vacant As site near the boundary between Al2O3 and In0.5Ga0.5As(110), 0.6 Å into the In0.5Ga0.5As from interface 1, the upper (110) face of In0.5Ga0.5As against Al2O3, at a site bonded to 1 Al + 2 Ga + 1 In by HSE06 hybrid DFT (remark: one site in one model) -> net magnetic moment (spin only) in charge state +2 1 μ_B, shortest distance between neighboring atoms across the vacancy, Ga-In, charge state +2 3.69 Å, largest Hirshfeld atomic magnetic moment, on In, in charge state +2 0.40 μ_B
Si vacancy with 2 added H atoms near the HfSiO4/Si(001) interface, 3.1 Å into the Si from interface 1, the upper (001) face of Si against HfSiO4 by HSE06 hybrid DFT (remark: one site in one model) -> net magnetic moment (spin only) in charge state +2 0.00 μ_B
isolated NH3 molecule on an unsupported 1H-MoS2 monolayer containing a vacancy of one Mo together with all six of its S neighbours, chemisorbed by rev-vdW-DF2 on r2SCAN+rVV10 geometries (remark: one such state, which may not be the lowest) -> total spin magnetic moment 2 μ_B, largest absolute site moment pointing against the main moment, in its PAW sphere 0.16 μ_B, μ_max (PAW sphere) 0.54 μ_B
zinc on the hafnium site near the interface of a-HfO2 on a-In3GaZn2O8, 0.9 Å into the amorphous HfO2 from interface 2, at a site bonded to 8 O by HSE06 hybrid DFT (remark: one site in one model) -> net magnetic moment (spin only) in charge state 0 0.00 μ_B, shortest bond length of the Zn atom, to O, charge state 0 1.988 Å, Q(Zn) from IAO analysis, charge state 0 1.52 e
Si dangling bond (backed by two Si and one Ge) with added O near the interface of SiO2 on Si0.5Ge0.5(001) strained to Si, 0.8 Å into the Si0.5Ge0.5 from interface 2 by HSE06 hybrid DFT (remark: one site in one model; the passivant also bonds to other atoms) -> net magnetic moment (spin only) in charge state -1 0.00 μ_B, shortest bond length of the O atom, to Si, charge state -1 1.598 Å, Q(O) from IAO analysis, charge state -1 -0.90 e
O vacancy in the interface region of SiO2 on Si(001), model 3, 4.2 Å into the amorphous SiO2 from interface 1, at a site bonded to 2 Si by HSE06 hybrid DFT (remark: one site in one model) -> net magnetic moment (spin only) in charge state +2 0.00 μ_B, shortest Si-Si distance across the vacancy in charge state +2 4.29 Å
hafnium on the gallium site near the interface of a-Al2O3 on a-InGaZnO4, 0.4 Å into the amorphous InGaZnO4 from interface 2, at a site bonded to 5 O by HSE06 hybrid DFT (remark: one site in one model) -> net magnetic moment (spin only) in charge state +1 0.00 μ_B, shortest bond length of the Hf atom, to O, charge state +1 1.977 Å, Q(Hf) from IAO analysis, charge state +1 1.57 e
Si dangling bond (backed by one Ge, one O and one Si) with As in place of the Si near the interface of HfO2/SiO2 on Si0.5Ge0.5(001) strained to Si, 0.6 Å into the Si0.5Ge0.5 from interface 1, the upper (001) face of Si0.5Ge0.5 against SiO2 by HSE06 hybrid DFT (remark: one site in one model) -> net magnetic moment (spin only) in charge state -1 1 μ_B, shortest bond length of the As atom, to Si, charge state -1 2.356 Å, Q(As) from IAO analysis, charge state -1 -0.03 e, largest Hirshfeld atomic magnetic moment, on As, in charge state -1 0.65 μ_B
one S atom on free-standing graphene with a divacancy whose 4 rim atoms are replaced by N, where it lands by HSE06-D3(BJ) on r2SCAN+rVV10 geometries (remark: the spin state depends on the k-mesh) -> total spin magnetic moment 0.00 μ_B
Os on Pd's site in free-standing monolayer PdSe2 (pentagonal) by HSE06 hybrid DFT (remark: such sites, shapes and spins missed their lab check) -> net spin magnetic moment (q = +1) 3 μ_B, nearest-neighbour Os–Se distance in charge state +1 2.42 Å, Bader net charge on osmium in charge state +1 0.63 e, net spin magnetic moment (q = 0) 2 μ_B, nearest-neighbour Os–Se distance in charge state 0 2.41 Å, Bader net charge on osmium in charge state 0 0.49 e
extra O atom at an interstitial site near the amorphous Al2O3/amorphous InGaZn4O7 interface, 6.4 Å into the amorphous InGaZn4O7 from interface 2, bonded to 3 In at charge 0, bonded to 3 In at charge -2 by HSE06 hybrid DFT (remark: one site in one model; its depth differs with its charge) -> net magnetic moment (spin only) in charge state -1 1 μ_B, shortest bond length of the O atom, to In, charge state -1 2.070 Å, Q(O) from IAO analysis, charge state -1 -0.84 e, largest Hirshfeld atomic magnetic moment, on O, in charge state -1 0.48 μ_B
C on Si's site with added H near the interface of SiO2 on the polar faces of 4H-SiC, 1.4 Å into the 4H-SiC from interface 2, the C face, (000-1), of 4H-SiC against SiO2 by HSE06 hybrid DFT (remark: one site in one model; its depth differs with its charge) -> net magnetic moment (spin only) in charge state +2 1 μ_B, largest Hirshfeld atomic magnetic moment, on C, in charge state +2 0.43 μ_B
a Ga vacancy near the interface of Al2SiO5 on GaN(0001), 6.1 Å into the GaN from interface 1, the Ga face, (0001), of GaN against Al2SiO5, at a site bonded to 4 N by HSE06 hybrid DFT (remark: one site in one model; the defect moves or rebonds away from this site) -> net magnetic moment (spin only) in charge state +4 1 μ_B, shortest N-N distance across the vacancy in charge state +4 1.26 Å, largest Hirshfeld atomic magnetic moment, on N, in charge state +4 0.76 μ_B
interstitial O near the interface of amorphous HfO2 on amorphous In2O3, 2.9 Å into the amorphous In2O3 from interface 2, bonded to 1 Hf + 2 In at charge +1, bonded to 4 In at charge -2 by HSE06 hybrid DFT (remark: one site in one model) -> net magnetic moment (spin only) in charge state -2 0.00 μ_B, shortest bond length of the O atom, to In, charge state -2 2.022 Å, Q(O) from IAO analysis, charge state -2 -0.81 e
oxygen vacancy with 2 adjacent Hf replaced by 2 La near the interface between amorphous HfO2 and amorphous SiO2, 1.2 Å into the amorphous HfO2 from interface 1 by HSE06 hybrid DFT (remark: one site in one model) -> net magnetic moment (spin only) in charge state -2 0.00 μ_B
defect complex of an oxygen vacancy and an added sulfur atom near the a-HfO2/a-InGaZn4O7 heterointerface, 0.2 Å into the amorphous HfO2 from interface 1 by HSE06 hybrid DFT (remark: one site in one model; the defect moves or rebonds away from this site; its depth differs with its charge) -> net magnetic moment (spin only) in charge state +5 1 μ_B, shortest bond length of the S atom, to O, charge state +5 1.513 Å, Q(S) from IAO analysis, charge state +5 1.26 e, largest Hirshfeld atomic magnetic moment, on S, in charge state +5 0.48 μ_B
interstitial O near the interface of GeO2 on Ge(001), 5.2 Å into the amorphous GeO2 from interface 1, bonded to 1 Ge + 1 O at charge 0, bonded to 2 Ge at charge -2 by HSE06 hybrid DFT (remark: one site in one model) -> net magnetic moment (spin only) in charge state 0 0.00 μ_B, length of the shortest bond formed by the O atom, with O, in the 0 charge state 1.435 Å, Q(O) from IAO analysis, charge state 0 -0.41 e
titanium atom replacing sulfur in a free-standing 1T-HfS2 monolayer by HSE06 hybrid DFT (remark: the same atoms are lower as another defect; such sites, shapes and spins missed their lab check) -> net spin magnetic moment (q = +2) 2 μ_B, nearest-neighbour Ti–S distance in charge state +2 2.45 Å, vertical distance of Ti above the outermost atomic plane, charge +2 0.79 Å, Bader net charge on titanium in charge state +2 0.92 e, net spin magnetic moment (q = +1) 3 μ_B, nearest-neighbour Ti–S distance in charge state +1 2.51 Å
O monovacancy close to the am-SiO2/beta-Ga2O3(-201) heterointerface, 6.1 Å into the β-Ga2O3 from interface 2, at a site bonded to 4 Ga by HSE06 hybrid DFT (remark: one site in one model) -> net magnetic moment (spin only) in charge state +2 0.00 μ_B, shortest Ga-Ga distance across the vacancy in charge state +2 3.34 Å
single B atom interacting with a perfect free-standing monolayer of 1H-WSe2, at the transition state for passing through by RPBE-D3(0) on r2SCAN+rVV10 geometries (remark: bonds of the sheet break open; the top is no saddle, but the path's highest minimum) -> total spin magnetic moment 1 μ_B
an adatom of Sb on free-standing monolayer 1T-ZrS2 by HSE06 hybrid DFT (remark: such sites, shapes and spins missed their lab check) -> net spin magnetic moment (q = +2) 1 μ_B, nearest-neighbour Sb–S distance in charge state +2 2.46 Å, vertical distance of Sb above the outermost atomic plane, charge +2 1.75 Å, Bader net charge on antimony in charge state +2 1.07 e, net spin magnetic moment (q = +1) 0.0 μ_B, nearest-neighbour Sb–S distance in charge state +1 2.48 Å
an O vacancy with added 2 H near the interface of SiO2 on GaN(1-100), 0.7 Å into the amorphous SiO2 from interface 1 by HSE06 hybrid DFT (remark: one site in one model; the passivant doesn't stay bonded at the defect) -> net magnetic moment (spin only) in charge state +4 0.00 μ_B
defect complex of an oxygen vacancy and an added fluorine atom near the a-Al2O3/a-SiO2 heterointerface, 5.2 Å into the amorphous Al2O3 from interface 1 by HSE06 hybrid DFT (remark: one site in one model) -> net magnetic moment (spin only) in charge state +1 0.00 μ_B, shortest bond length of the F atom, to Al, charge state +1 1.925 Å, Q(F) from IAO analysis, charge state +1 -0.50 e
extra O atom at an interstitial site near the amorphous HfO2/amorphous Al2O3 interface, 1.9 Å into the amorphous Al2O3 from interface 1, bonded to 1 Al + 2 Hf at charge +2, bonded to 2 Al + 1 Hf at charge -2 by HSE06 hybrid DFT (remark: one site in one model; the defect moves or rebonds away from this site; its depth differs with its charge) -> net magnetic moment (spin only) in charge state -1 1 μ_B, shortest bond length of the O atom, to Al, charge state -1 1.770 Å, Q(O) from IAO analysis, charge state -1 -0.83 e, largest Hirshfeld atomic magnetic moment, on O, in charge state -1 0.70 μ_B
Sb_Si at a Si dangling bond with two Si and one O back-bonds near the Si(001)/Al2O3 interface, 0.6 Å into the Si from interface 2, the lower (001) face of Si against Al2O3 by HSE06 hybrid DFT (remark: one site in one model) -> net magnetic moment (spin only) in charge state -1 1 μ_B, shortest bond length of the Sb atom, to Si, charge state -1 2.543 Å, Q(Sb) from IAO analysis, charge state -1 0.16 e, largest Hirshfeld atomic magnetic moment, on Sb, in charge state -1 0.60 μ_B
interstitial O near the interface of amorphous HfO2 on monolayer MoS2, 3.7 Å into the amorphous HfO2 from interface 2, bonded to 1 Hf + 1 O at charge +1, bonded to 3 Hf at charge -2 by HSE06+D3(BJ) (remark: one site in one model; its depth differs with its charge) -> net magnetic moment (spin only) in charge state +1 1 μ_B, length of the shortest bond formed by the O atom, with O, in the +1 charge state 1.342 Å, Q(O) from IAO analysis, charge state +1 -0.06 e, largest Hirshfeld atomic magnetic moment, on O, in charge state +1 0.67 μ_B
H_i near the SiO2/Al0.25Ga0.75N interface, both polar faces of Al0.25Ga0.75N, 1.5 Å into the amorphous SiO2 from interface 1, the metal face, (0001), of Al0.25Ga0.75N against SiO2, bonded to 1 N at charge +1, bonded to 1 Al at charge -1 by HSE06 hybrid DFT (remark: one site in one model; its depth differs with its charge) -> net magnetic moment (spin only) in charge state +1 0.00 μ_B, shortest bond length of the H atom, to N, charge state +1 1.006 Å, Q(H) from IAO analysis, charge state +1 0.28 e
interstitial O near the Al2O3/GaN(0001) interface, 2.9 Å into the amorphous Al2O3 from interface 2, the N face, (000-1), of GaN against Al2O3, bonded to 2 Al + 1 O at charge 0, bonded to 4 Al at charge -2 by HSE06 hybrid DFT (remark: one site in one model; its depth differs with its charge) -> net magnetic moment (spin only) in charge state -2 0.00 μ_B, shortest bond length of the O atom, to Al, charge state -2 1.828 Å, Q(O) from IAO analysis, charge state -2 -0.88 e
gallium on the silicon site near the interface of Si3N4 on polar-face GaN, 2.8 Å into the amorphous Si3N4 from interface 2, the N face, (000-1), of GaN against Si3N4, at a site bonded to 4 N by HSE06 hybrid DFT (remark: one site in one model) -> net magnetic moment (spin only) in charge state 0 1 μ_B, shortest bond length of the Ga atom, to N, charge state 0 1.856 Å, Q(Ga) from IAO analysis, charge state 0 0.86 e, largest Hirshfeld atomic magnetic moment, on N, in charge state 0 0.55 μ_B
one C atom on free-standing graphene with a divacancy whose 4 rim atoms are replaced by N and O in turn, where it lands by HSE06-D3(BJ) on r2SCAN+rVV10 geometries -> total spin magnetic moment 2 μ_B
N vacancy near the interface of SiO2 on Si3N4 (model 2), 2.2 Å into the amorphous Si3N4 from interface 2, at a site bonded to 3 Si by HSE06 hybrid DFT (remark: one site in one model) -> net magnetic moment (spin only) in charge state +1 0.00 μ_B, shortest Si-Si distance across the vacancy in charge state +1 3.39 Å
an extra Y atom in amorphous SiOₓ with x = 1.5, charge +1, mean over cells by r2SCAN meta-GGA (remark: the glass is a bond-switching model; charge or spin leaves the guest in some cells) -> net spin moment at the transition state of migration 0.0 μ_B, nearest-neighbor distance of Y at the transition state of migration 2.00 Å, elastic strain energy of the glass network at the migration transition state 6.62 eV